Task: estimate the r2SCAN+U shifted to the HSE06 gap result for BaCoWO6 (space group C2).
Answer: refractive index at 589 nm at 9° to the c axis 2.17, 589 nm index of refraction with vibration direction approximately normal to (100) 2.40 and refractive index n_b at 589 nm 2.43

Q: What does r2SCAN shifted to the HSE06 gap give for K2SO4 (space group #62)?
A: The index of refraction along a at a wavelength of 589 nm is 1.56, the refractive index n_b at 589 nm is 1.55 and the n_c(589 nm) is 1.55.
In the lab, it shows a refractive index of 1.495 (at 589 nm) and a refractive index of 1.4947 (arcanite, at 589 nm).

Task: estimate the r2SCAN+rVV10 shifted to the HSE06 gap result for C42H18F8O4 (space group #2).
Answer: n(589 nm) at 53° from the a axis 1.24, n(589 nm) at 40° from the a axis 2.26 and refractive index at 589 nm at 41° to the c axis 2.67

Task: estimate the r2SCAN+U shifted to the HSE06 gap result for Ac2ZnMnO6 (space group #12).
Answer: n(589 nm) at 39° from the a axis 2.37, refractive index at 589 nm in a direction 15° from the b axis 2.38 and n_c(589 nm) 2.39

Q: What does r2SCAN+rVV10 shifted to the HSE06 gap give for C13H14N2O2S (space group P21)?
A: The n(589 nm) at 51° from the a axis is 1.61, the refractive index n_b at 589 nm is 1.80 and the refractive index at 589 nm at 39° to the c axis is 2.04.

Task: estimate the r2SCAN+rVV10 shifted to the HSE06 gap result for C12H16N2O5 (space group #2).
Answer: refractive index at 589 nm in a direction 53° from the b axis 1.49, n(589 nm) at 35° from the a axis 1.76 and refractive index at 589 nm in a direction 42° from the b axis 1.79

Task: estimate the r2SCAN shifted to the HSE06 gap result for Rb4ZnF6 (space group #167).
Answer: refractive index for 589 nm light polarised normal to the c axis 1.45 and n_c(589 nm) 1.46

Task: estimate the r2SCAN+rVV10 shifted to the HSE06 gap result for Rb4Sm3BiS8 (space group #166).
Answer: refractive index for 589 nm light polarised normal to the c axis 2.46 and n_c(589 nm) 2.28

Q: What does r2SCAN shifted to the HSE06 gap give for Sr3SmRhO6 (space group #167)?
A: The refractive index for 589 nm light polarised normal to the c axis is 2.05 and the n_c(589 nm) is 2.18.

Task: estimate the r2SCAN+rVV10 shifted to the HSE06 gap result for KTl2GaI4 (space group P2/m).
Answer: n(589 nm) at 9° from the a axis 2.45, refractive index n_b at 589 nm 2.46 and n(589 nm) nearly ⊥ ab 2.48

Task: estimate the r2SCAN+U shifted to the HSE06 gap result for NiRhF6 (space group P312).
Answer: refractive index for 589 nm light polarised normal to the c axis 2.06 and n_c(589 nm) 2.18

Q: What does r2SCAN+rVV10 shifted to the HSE06 gap give for Cs3Li2NpBr9 (space group P-3m1)?
A: The refractive index for 589 nm light polarised normal to the c axis is 1.88 and the n_c(589 nm) is 1.90.

Task: estimate the r2SCAN shifted to the HSE06 gap result for Cu4SnP10 (space group #160).
Answer: refractive index for 589 nm light polarised normal to the c axis 4.55 and n_c(589 nm) 4.30

Q: What does r2SCAN+U shifted to the HSE06 gap give for Sc3VO6 (space group #148)?
A: The refractive index for 589 nm light polarised normal to the c axis is 2.06 and the n_c(589 nm) is 2.05.

Q: What does r2SCAN shifted to the HSE06 gap give for AgMoAsO6 (space group #163)?
A: The refractive index for 589 nm light polarised normal to the c axis is 2.78 and the n_c(589 nm) is 2.66.

Q: What does r2SCAN+rVV10 shifted to the HSE06 gap give for Ca3EuI8 (space group #166)?
A: The refractive index for 589 nm light polarised normal to the c axis is 1.89 and the n_c(589 nm) is 1.86.